Computed values

| formula | system | theory | remark | result |
|---|---|---|---|---|
| Si–O bond cleavage by aqueous OH⁻ in the low-k organosilicate cluster model Si(CH3)F2-OSiH3 | 3 additional explicit H₂O, etchant at 1 mol L⁻¹, associative reaction path | DLPNO-CCSD(T)/CBS//B3LYP-D4 plus ωB97M-V/SMD solvation | this method missed its lab check | Gibbs free energy of activation ΔG‡ at 25 °C for the greatest climb from the reactants or any previously reached minimum 49.9 kJ/mol; log10 of the Eyring rate constant per bond (s⁻¹) at 25 °C and 1 M etchant 4.0 |
| aqueous cleavage of the Si-C bond of Si(OH)2F-CH2SiH3 (a cluster model of SiC or SiCO) by two HF molecules | 1 M pre-complexed etchant, +3 explicit H2O, associative route, alternative to the lowest route found | PBE0-D3(BJ)/SMD//B3LYP-D4 | this method missed its lab check | Gibbs free energy of activation ΔG‡ at 25 °C for the greatest climb from the reactants or any previously reached minimum 152.0 kJ/mol |
| Si–O bond-breaking reaction in the etching of SiO2 by aqueous HF2⁻ with NH4⁺, modeled by the Si(OSiH3)(OH)F-OSiH3 cluster | 1 M pre-complexed etchant, +3 explicit H2O, associative route, alternative to the lowest route found | r2SCAN-D4/SMD//B3LYP-D4 | this method missed its lab check | Gibbs free energy of activation ΔG‡ at 25 °C for the greatest climb from the reactants or any previously reached minimum 42.2 kJ/mol |
| the aqueous cleavage of the Si-O bond of Si(CH3)(OH)2-OSiH3 (a cluster model of a low-k organosilicate) by water | 1 further explicit water, in pure water, direct path with no adduct | DLPNO-CCSD(T)/CBS//B3LYP-D4 plus ωB97M-V/SMD solvation | this method missed its lab check | Gibbs free energy of activation ΔG‡ at 25 °C for the greatest climb from the reactants or any previously reached minimum 137.3 kJ/mol; log10 of the pseudo-first-order Eyring rate constant per bond in s⁻¹ at 25 °C in pure water -11.3 |
| NH3-promoted Si–N hydrolysis of the silicon nitride model cluster Si(NH2)F2-NHSiH3 in water | 3 additional explicit water molecules, 1 M etchant, associative pathway, not the lowest path found | ωB97M-V/C-PCM//B3LYP-D4 | this method missed its lab check; ωB97M-V's Si-N barriers are far below those from measured etch rates | Gibbs free energy of activation ΔG‡ at 25 °C for the greatest climb from the reactants or any previously reached minimum 56.7 kJ/mol |
| aqueous cleavage of the Si-H bond of SiH2(CH3)-H (a cluster model of hydrogen-rich SiC or SiCO) by F⁻ | 3 additional explicit H₂O, etchant at 1 mol L⁻¹, associative reaction path | DLPNO-CCSD(T)/CBS//B3LYP-D4 plus ωB97M-V/SMD solvation | this method missed its lab check | Gibbs free energy of activation ΔG‡ at 25 °C for the greatest climb from the reactants or any previously reached minimum 116.3 kJ/mol; log10 of the Eyring rate constant per bond (s⁻¹) at 25 °C and 1 M etchant -7.6 |
| Ge-Ge bond of the germanium cluster model Ge(GeH3)2(OH)-GeH3 undergoing oxidation by H2O2 plus HCl in aqueous solution | 3 additional explicit water molecules, 1 M preassociated etchant, single-step oxidation | PBE0-D3(BJ)/SMD//B3LYP-D4 | this method missed its lab check; another saddle is lower in this method; ωB97M-V's barriers for Ge and SiGe are far above those from measured etch rates | Gibbs free energy of activation ΔG‡ at 25 °C for the greatest climb from the reactants or any previously reached minimum 128.8 kJ/mol; log10 k (Eyring, per bond, k in s⁻¹, 25 °C, 1 M preassociated etchant) -9.8 |
| Ta–O bond-breaking reaction in the etching of Ta2O5 by aqueous HF2⁻ with NH4⁺, modeled by the TaO(OH)2-OTaO(OH)2 cluster | 1 M pre-complexed etchant, +3 explicit H2O, new metal-ligand bond forms first | PBE0-D3(BJ)/SMD//B3LYP-D4 | this method missed its lab check; rough, as its top isn't a saddle; the metal has fewer neighbors than in many solids, so may react far more easily than its film; the metal may hold too few waters; ωB97M-V's barriers on metals are below measured ones; forms with a further bridge, which can be much lower, were left out | Gibbs free energy of activation ΔG‡ at 25 °C for the greatest climb from the reactants or any previously reached minimum 54.6 kJ/mol; log10 k (Eyring, per bond, k in s⁻¹, 25 °C, 1 M preassociated etchant) 3.2 |
| Si–Si bond rupture on H₂O attack in aqueous medium (silicon represented by the cluster Si(SiH3)F2–SiH3) | +4 explicit H2O, pure H2O, associative | LC-ωPBE-D3(BJ)/SMD//B3LYP-D4 | this method missed its lab check | Gibbs free energy of activation ΔG‡ at 25 °C for the greatest climb from the reactants or any previously reached minimum 89.7 kJ/mol; log10 of the pseudo-first-order Eyring rate constant per bond in s⁻¹ at 25 °C in pure water -2.9 |
| cleavage of the Al–As bond by aqueous OH⁻ in the AlCl2(H2O)-AsH2 cluster model of AlAs | 3 more waters included explicitly, 1 mol dm⁻³ etchant, proceeds by hydrolysis | LC-ωPBE-D3(BJ)/SMD//B3LYP-D4 | this method missed its lab check; the metal has fewer neighbors than in many solids, so may react far more easily than its film; the metal may hold too few waters; ωB97M-V's barriers on metals are below measured ones | Gibbs free energy of activation ΔG‡ at 25 °C for the greatest climb from the reactants or any previously reached minimum 44.4 kJ/mol; log10 of the Eyring rate constant per bond (s⁻¹) at 25 °C and 1 M etchant 5.0 |
| Ge–Si bond oxidation by peracetic acid in water (Ge(SiH3)(OH)F–SiH3 cluster model of SiGe) | stepwise oxidative pathway, 1 M etchant, 3 added explicit waters | ωB97M-V/C-PCM//B3LYP-D4 | this method missed its lab check; ωB97M-V's barriers for Ge and SiGe are far above those from measured etch rates | Gibbs free energy of activation ΔG‡ at 25 °C for the greatest climb from the reactants or any previously reached minimum 78.7 kJ/mol; log10 of the Eyring rate constant per bond (s⁻¹) at 25 °C and 1 M etchant -1.0 |
| the aqueous cleavage of the Si-Si bond of Si(SiH3)(OH)2-SiH3 (a cluster model of silicon) by HF | 6 further explicit waters, etchant at 1 mol/L, associative path | LC-ωPBE-D3(BJ)/SMD//B3LYP-D4 | this method missed its lab check; rough, as its top isn't a saddle | Gibbs free energy of activation ΔG‡ at 25 °C for the greatest climb from the reactants or any previously reached minimum 88.5 kJ/mol; log10 of the Eyring rate constant per bond (s⁻¹) at 25 °C and 1 M etchant -2.7 |
| aqueous cleavage of the Hf-O bond of Hf(OH)3-OZr(OH)3 (a cluster model of doped or mixed HfO2) by water | hydrolysis pathway, in pure water, 3 extra water molecules treated explicitly | PBE0-D3(BJ)/SMD//B3LYP-D4 | this method missed its lab check; the metal has fewer neighbors than in many solids, so may react far more easily than its film; the metal may hold too few waters; ωB97M-V's barriers on metals are below measured ones; forms with a further bridge, which can be much lower, were left out | Gibbs free energy of activation ΔG‡ at 25 °C for the greatest climb from the reactants or any previously reached minimum 47.6 kJ/mol; log10 of the pseudo-first-order Eyring rate constant per bond in s⁻¹ at 25 °C in pure water 4.5 |
| OH⁻-induced Si-H bond rupture in the Si(CH3)3-H cluster of hydrogen-rich SiC or SiCO in water | 3 additional explicit H₂O, etchant at 1 mol L⁻¹, associative reaction path | PBE0-D3(BJ)/SMD//B3LYP-D4 | this method missed its lab check | Gibbs free energy of activation ΔG‡ at 25 °C for the greatest climb from the reactants or any previously reached minimum 85.9 kJ/mol; log10 of the Eyring rate constant per bond (s⁻¹) at 25 °C and 1 M etchant -2.3 |
| Si–C bond cleavage by aqueous NH2O⁻ in the low-k organosilicate cluster model Si(OSiH3)(OH)2-CH3 | 3 additional explicit H₂O, etchant at 1 mol L⁻¹, associative reaction path | ωB97M-V/SMD//B3LYP-D4 | this method missed its lab check; B3LYP-D4 and ωB97M-V disagree, so the saddle may be misplaced | Gibbs free energy of activation ΔG‡ at 25 °C for the greatest climb from the reactants or any previously reached minimum 146.8 kJ/mol; log10 of the Eyring rate constant per bond (s⁻¹) at 25 °C and 1 M etchant -12.9; log10 of the bimolecular Eyring rate constant per bond (L mol⁻¹ s⁻¹, 25 °C, dilute limit) -9.0 |
| Si–O bond hydrolysis of Si(OH)3-OH in water | without additional explicit water molecules, etchant 1 mol L⁻¹, associative route | PBE0-D3(BJ)/SMD//B3LYP-D4 | this method missed its lab check | Gibbs free energy of activation ΔG‡ at 25 °C for the greatest climb from the reactants or any previously reached minimum 135.9 kJ/mol; log10 of the pseudo-first-order Eyring rate constant per bond in s⁻¹ at 25 °C in pure water -11.0 |
| the aqueous cleavage of the B-N bond of B(NH2)2-NHB(NH2)2 (a cluster model of boron nitride) by H3PO4 | 3 further explicit waters, etchant at 1 mol/L, associative path | ωB97M-V/C-PCM//B3LYP-D4 | this method missed its lab check; probably overstates the barrier, as another protonated group would leave first | Gibbs free energy of activation ΔG‡ at 25 °C for the greatest climb from the reactants or any previously reached minimum 31.8 kJ/mol; log10 of the Eyring rate constant per bond (s⁻¹) at 25 °C and 1 M etchant 7.2 |
| HF-induced splitting of SiF3-N(CH3)2 (SiCN model cluster) at its Si–N bond with H3O⁺ as co-reactant under aqueous conditions | microsolvated by 3 additional H2O, c(preassociated etchant) = 1 mol/L, associative path | r2SCAN-D4/SMD//B3LYP-D4 | this method missed its lab check; ωB97M-V's Si-N barriers are far below those from measured etch rates | Gibbs free energy of activation ΔG‡ at 25 °C for the greatest climb from the reactants or any previously reached minimum 70.8 kJ/mol; log10 k (Eyring, per bond, k in s⁻¹, 25 °C, 1 M preassociated etchant) 0.4 |
| acidic Si–O hydrolysis (cluster: Si(CH3)3-OH, model for: low-k SiCOH, etchant: aq. H3O⁺) | explicit solvation by 3 extra waters, 1 molar etchant, direct channel, not via an adduct | PBE0-D3(BJ)/SMD//B3LYP-D4 | this method missed its lab check; a lower path may exist; probably too high, as the hydronium must stay beside the bond | Gibbs free energy of activation ΔG‡ at 25 °C for the greatest climb from the reactants or any previously reached minimum 73.1 kJ/mol; log10 of the Eyring rate constant per bond (s⁻¹) at 25 °C and 1 M etchant 0.0 |
| aqueous cleavage of the Si-O bond of Si(CH=CH2)(CH3)2-OSiH3 (a cluster model of a silylated oxide or low-k film) by HF2⁻ | 3 additional explicit H₂O, etchant at 1 mol L⁻¹, associative reaction path | r2SCAN-D4/SMD//B3LYP-D4 | this method missed its lab check | Gibbs free energy of activation ΔG‡ at 25 °C for the greatest climb from the reactants or any previously reached minimum 74.4 kJ/mol; log10 of the Eyring rate constant per bond (s⁻¹) at 25 °C and 1 M etchant -0.2 |
| oxidation of a model Si(100) site by H2SO5 in water (Si-Si bond of SiH2-Si, edge of a Si10 cage with H caps) | 3 additional explicit water molecules, 1 M preassociated etchant, single-step oxidation | PBE0-D3(BJ)/SMD//B3LYP-D4 | this method missed its lab check | Gibbs free energy of activation ΔG‡ at 25 °C for the greatest climb from the reactants or any previously reached minimum 125.8 kJ/mol; log10 k (Eyring, per bond, k in s⁻¹, 25 °C, 1 M preassociated etchant) -9.2 |
| the aqueous cleavage of the Sn-O bond of Sn(OH)3-OSn(OH)2CH3 (a cluster model of a tin-oxo resist) by OH⁻ | 3 further explicit waters, etchant at 1 mol/L, hydrolysis | r2SCAN-D4/SMD//B3LYP-D4 | this method missed its lab check; the metal has fewer neighbors than in many solids, so may react far more easily than its film; the metal may hold too few waters; ωB97M-V's barriers on metals are below measured ones; forms with a further bridge, which can be much lower, were left out | Gibbs free energy of activation ΔG‡ at 25 °C for the greatest climb from the reactants or any previously reached minimum 35.0 kJ/mol; log10 of the Eyring rate constant per bond (s⁻¹) at 25 °C and 1 M etchant 6.7 |
| aqueous oxidation of the Si-Si bond of SiH(NH2)2-SiH3 (a cluster model of silicon-rich nitride) by HO2⁻ | stepwise oxidative pathway, 1 M etchant, 3 added explicit waters | ωB97M-V/C-PCM//B3LYP-D4 | this method missed its lab check; probably overstates the barrier, as another protonated group would leave first | largest free energy barrier at 25 °C measured from the reactants or any preceding on- or off-pathway minimum 28.8 kJ/mol; log10 of the Eyring rate constant per bond (s⁻¹) at 25 °C and 1 M etchant 7.7 |
| the aqueous oxidation of the Si-Sn bond of SiH3-SnH3 (a cluster model of SiGeSn) by H2O2 | 3 further explicit waters, etchant at 1 mol/L, an alternative to the lowest path found, one-step oxidation | ωB97M-V/C-PCM//B3LYP-D4 | this method missed its lab check | Gibbs free energy of activation ΔG‡ at 25 °C for the greatest climb from the reactants or any previously reached minimum 124.1 kJ/mol |
| the aqueous oxidation of the Si-Si bond of SiF3-Si(SiH3)(GeH3)2 (a cluster model of SiGe) by HO2⁻ | 3 further explicit waters, etchant at 1 mol/L, multistep oxidation | ωB97M-V/SMD//B3LYP-D4 | this method missed its lab check | Gibbs free energy of activation ΔG‡ at 25 °C for the greatest climb from the reactants or any previously reached minimum 39.4 kJ/mol; log10 of the Eyring rate constant per bond (s⁻¹) at 25 °C and 1 M etchant 5.9 |
| aqueous-phase scission of the tantalum–oxygen bond in TaO(OH)2-OTaO(OH)2 (a molecular model for Ta2O5) by H3PO4 | 4 additional explicit water molecules, 1 M etchant, alternative to the lowest pathway found, incoming group binds to the metal first | r2SCAN-D4/SMD//B3LYP-D4 | this method missed its lab check; the vibrations don't confirm a saddle; the metal has fewer neighbors than in many solids, so may react far more easily than its film; the metal may hold too few waters; ωB97M-V's barriers on metals are below measured ones; forms with a further bridge, which can be much lower, were left out | Gibbs free energy of activation ΔG‡ at 25 °C for the greatest climb from the reactants or any previously reached minimum 61.9 kJ/mol |
| cleavage of the Sn–O bond by aqueous OH⁻ in the SnF3-OSn(OH)3 cluster model of SnO2 | 3 more waters included explicitly, 1 mol dm⁻³ etchant, proceeds by hydrolysis | PBE0-D3(BJ)/SMD//B3LYP-D4 | this method missed its lab check; the metal has fewer neighbors than in many solids, so may react far more easily than its film; the metal may hold too few waters; ωB97M-V's barriers on metals are below measured ones; forms with a further bridge, which can be much lower, were left out | Gibbs free energy of activation ΔG‡ at 25 °C for the greatest climb from the reactants or any previously reached minimum 68.1 kJ/mol; log10 of the Eyring rate constant per bond (s⁻¹) at 25 °C and 1 M etchant 0.9 |
| cleavage of the Si–Ge bond by aqueous OH⁻ in the SiH(GeH3)F-GeH3 cluster model of SiGe | 3 additional explicit H₂O, etchant at 1 mol L⁻¹, associative reaction path | ωB97M-V/C-PCM//B3LYP-D4 | this method missed its lab check; ωB97M-V's barriers for Ge and SiGe are far above those from measured etch rates | Gibbs free energy of activation ΔG‡ at 25 °C for the greatest climb from the reactants or any previously reached minimum 29.3 kJ/mol; log10 of the Eyring rate constant per bond (s⁻¹) at 25 °C and 1 M etchant 7.7 |
| the aqueous oxidation of the Al-Sb bond of Al(OH)2(H2O)-SbH2 (a cluster model of AlSb) by H2O2 | 3 further explicit waters, etchant at 1 mol/L, an alternative to the lowest path found, multistep oxidation | ωB97M-V/C-PCM//B3LYP-D4 | this method missed its lab check; the metal has fewer neighbors than in many solids, so may react far more easily than its film; the metal may hold too few waters; ωB97M-V's barriers on metals are below measured ones | Gibbs free energy of activation ΔG‡ at 25 °C for the greatest climb from the reactants or any previously reached minimum 51.4 kJ/mol |
| aqueous F⁻-assisted H2O2 oxidation of the Si-Si bond of SiH(OH)2-SiH3, a cluster model for silicon | multi-step oxidation pathway, 3 extra explicit waters, 1 mol L⁻¹ pre-associated etchant | DLPNO-CCSD(T)/CBS//B3LYP-D4 plus ωB97M-V/SMD solvation | this method missed its lab check | Gibbs free energy of activation ΔG‡ at 25 °C for the greatest climb from the reactants or any previously reached minimum 58.1 kJ/mol; log10 k (Eyring, per bond, k in s⁻¹, 25 °C, 1 M preassociated etchant) 2.6 |
| the aqueous oxidation of the Si-Si bond of Si(OH)-Si at a corner of a ten-atom cage cut from silicon and capped with H, as on a (111) face (a cluster model of silicon) by peracetic acid with HF | 3 further explicit waters, etchant at 1 mol/L, its parts already together, an alternative to the lowest path found, one-step oxidation | PBE0-D3(BJ)/SMD//B3LYP-D4 | this method missed its lab check | Gibbs free energy of activation ΔG‡ at 25 °C for the greatest climb from the reactants or any previously reached minimum 80.9 kJ/mol |
| hydrolytic cleavage of the tin–oxygen bond of the SnO model compound Sn(OH)-OSnOH by H3O⁺ in aqueous acid | 3 more waters included explicitly, 1 mol dm⁻³ etchant, proceeds by hydrolysis | PBE0-D3(BJ)/SMD//B3LYP-D4 | this method missed its lab check; rough, as its top isn't a saddle; the metal has fewer neighbors than in many solids, so may react far more easily than its film; the metal may hold too few waters; ωB97M-V's barriers on metals are below measured ones; forms with a further bridge, which can be much lower, were left out | Gibbs free energy of activation ΔG‡ at 25 °C for the greatest climb from the reactants or any previously reached minimum 39.1 kJ/mol; log10 of the Eyring rate constant per bond (s⁻¹) at 25 °C and 1 M etchant 5.9 |